{"formula": "PdCs2I2Cl4", "sg": "#139", "xc": "r2SCAN+rVV10", "electric field gradient (EFG) V_zz at cesium nuclei [×10²¹ V/m²]": 3.53, "electric field gradient asymmetry η at the cesium nucleus": 0.00, "Cs quadrupolar coupling constant C_Q (absolute value) [MHz]": 0.293, "max. NQR freq. (Cs) [MHz]": 0.063, "electric field gradient (EFG) V_zz at iodine nuclei [×10²¹ V/m²]": 122, "electric field gradient asymmetry η at the iodine nucleus": 0.00}
{"formula": "PtBr3", "sg": "#148", "xc": "r2SCAN+rVV10", "dE_g/dP [meV/GPa]": -16.4, "computed ∂E_g/∂(ln V) [eV]": 0.39, "computed hydrostatic deformation potential of the lowest direct gap (dE/d ln V) [eV]": -0.07, "bulk modulus [GPa]": 23.6}
{"formula": "Bi4AgTe7", "sg": "#164", "xc": "r2SCAN+rVV10", "mean imaginary part of the interband dielectric function from 800 to 2500 nm": 13}
{"formula": "Hf6AlSn2", "sg": "P-62m", "xc": "r2SCAN", "G [GPa]": 65.4, "Young's modulus [GPa]": 166, "Poisson's ratio": 0.27, "ρ [g cm⁻³]": 11.4, "bulk modulus [GPa]": 119, "A_U": 0.44}
{"formula": "Ca2Zn3AlGe4", "sg": "P-4m2", "xc": "r2SCAN", "CIE L*": 77, "colour parameter a*": 0.00, "b* value": -4, "CIELAB chroma": 4}
{"formula": "Pt8CaSrB2", "sg": "#191", "xc": "r2SCAN", "first-neighbor distance r(Pt–B) [angstrom]": 2.17, "smallest platinum–platinum separation d_min [angstrom]": 2.75, "first-neighbor distance r(Ca–Pt) [angstrom]": 3.12, "first-neighbor distance r(Sr–Pt) [angstrom]": 3.18}
{"formula": "AlGa2Sc8", "sg": "#71", "xc": "r2SCAN", "Al quadrupolar coupling constant C_Q (absolute value) [MHz]": 2.48, "max. NQR freq. (Al) [MHz]": 0.744}
{"formula": "BaPdIn", "sg": "P213", "xc": "r2SCAN", "second-order elastic constant C11 [GPa]": 50.3, "second-order elastic constant C12 [GPa]": 35.4, "second-order elastic constant C44 [GPa]": 7.1}
{"formula": "ZnPd6Ba2P", "sg": "#166", "xc": "r2SCAN", "mean Bader effective charge Q_B of Ba [e]": 1.33, "mean Bader effective charge Q_B of Pd [e]": -0.45, "mean Bader effective charge Q_B of Zn [e]": 0.21, "mean Bader effective charge Q_B of P [e]": -0.18}
{"formula": "Ga2In2Zn", "sg": "#166", "xc": "r2SCAN", "imaginary part of the dielectric constant due to interband transitions at 3 eV": 4.4, "imaginary part of the dielectric constant due to interband transitions at 5 eV": 0.93}
{"formula": "Y2RuRh3Si4", "sg": "P-4m2", "xc": "r2SCAN", "Y-4d N(E_F) per eV per Y atom": 0.49, "Ru-4d N(E_F) per eV per Ru atom": 0.44, "Rh-4d N(E_F) per eV per Rh atom": 0.35, "Si-3p N(E_F) per eV per Si atom": 0.18}
{"formula": "MnBiTlBr6", "sg": "#163", "xc": "r2SCAN+U+rVV10", "hole effective mass in the ab plane [m₀]": 1.8, "effective mass of holes in the c direction [m₀]": 1.4}
{"formula": "VBAsO", "sg": "#129", "xc": "r2SCAN", "average volume per atom [Å^3/atom]": 13.7}
{"formula": "SnFeMn2N", "sg": "#123", "xc": "r2SCAN + SOC", "spin contribution to the magnetization [T]": 0.47}
{"formula": "Ti2V2Ga3", "sg": "Cmmm", "xc": "r2SCAN", "plasma frequency [eV]": 3.84, "root-mean-square Fermi velocity [×10⁵ m/s]": 3.42, "interconnect figure of merit ρλ [×10⁻¹⁶ Ω m²]": 12.3, "minimum plasma frequency [eV]": 3.03, "plasma frequency along the direction where it is highest [eV]": 4.73, "product of bulk resistivity and mean free path (ρ_0λ) along the optimal axis [×10⁻¹⁶ Ω m²]": 9.28}
{"formula": "Pt8Ba2Ge", "sg": "#38", "xc": "r2SCAN", "mean Bader effective charge Q_B of Ba [e]": 1.35, "mean Bader effective charge Q_B of Pt [e]": -0.41, "mean Bader effective charge Q_B of Ge [e]": 0.59}
{"formula": "BiIn2Pd2", "sg": "#127", "xc": "r2SCAN", "remark": "metallic, and in good metals electrons carry most of the heat", "bulk modulus divided by modulus of rigidity": 3.72, "longitudinal speed of sound [km/s]": 3.59, "v_t [km/s]": 1.60, "Debye velocity [km/s]": 1.80, "Debye temperature [K]": 196, "minimum lattice thermal conductivity κ_min [W/mK]": 0.51}
{"formula": "Y3Fe2Ni7", "sg": "R-3m", "xc": "r2SCAN", "largest sphere-integrated spin magnetisation [Bohr magnetons]": 2.91}
{"formula": "LuNiAl", "sg": "P-62m", "xc": "r2SCAN", "imaginary part of the dielectric constant due to interband transitions at 3 eV": 14, "imaginary part of the dielectric constant due to interband transitions at 5 eV": 6.6}
{"formula": "Nb2Mn2O7", "sg": "#12", "xc": "r2SCAN+U", "electron effective mass m* [m₀]": 3.00}
{"formula": "cubic Laves phase Co2Lu", "xc": "r2SCAN", "bare intraband plasma frequency ħω_p [eV]": 3.53, "lowest volume plasmon energy E_p [eV]": 15.44, "LSPR quality factor −ε′/ε″ (λ = 633 nm)": 0.02, "opaque-surface solar absorptance α_sol [%]": 39, "T_lum (film thickness 10 nm) [%]": 17, "mean imaginary part of the interband dielectric function from 800 to 2500 nm": 40}
{"formula": "ZrOF2", "sg": "#29", "xc": "r2SCAN + SOC", "spin-orbit-induced spin splitting in the valence band [meV]": 0.00, "spin splitting of the conduction band [meV]": 13}
{"formula": "Co2Ni5Cu", "sg": "Immm", "xc": "r2SCAN", "plasma frequency [eV]": 5.55, "root-mean-square Fermi velocity [×10⁵ m/s]": 3.83, "interconnect figure of merit ρλ [×10⁻¹⁶ Ω m²]": 8.96, "minimum plasma frequency [eV]": 4.94, "plasma frequency along the direction where it is highest [eV]": 6.56, "product of bulk resistivity and mean free path (ρ_0λ) along the optimal axis [×10⁻¹⁶ Ω m²]": 5.60}
{"formula": "NpAg2Ba2S5", "sg": "#12", "xc": "HSE06", "computed band gap [eV]": 1.65}